Computed values

According to hybrid DFT (HSE06), B on C's site next to a vacancy of C in 4H-SiC [P63mc] (4H polytype, charge 0, spin 1/2, on the quasi-cubic site of C and the quasi-cubic site of C, about C1 symmetry, nucleus: Si with 3 C at 1.85 to 1.91 Å, with the most spin) (remark: the isotropic part lacks core polarization) has a ²⁹Si principal hyperfine coupling constant (smallest in magnitude) of -151 MHz, an intermediate-magnitude principal value of the ²⁹Si hyperfine tensor of -154 MHz and a ²⁹Si HF tensor principal value Aii (largest in magnitude) of -225 MHz.

According to hybrid DFT (HSE06), a divacancy (V2) in diamond cubic elemental silicon (charge -1, spin 1/2, about Cs symmetry, nucleus: Si with 4 Si at 2.36 to 2.40 Å, 4.32 Å from the atom with the most spin, mean of 2 alike) (remark: the ground state is unsure; may not be the lowest state of this charge; may be spin-contaminated; not the lowest state that a search found; the isotropic part lacks core polarization) has a ²⁹Si principal hyperfine coupling constant (smallest in magnitude) of -26.6 MHz, an intermediate-magnitude principal value of the ²⁹Si hyperfine tensor of -27.6 MHz and a ²⁹Si HF tensor principal value Aii (largest in magnitude) of -40.0 MHz.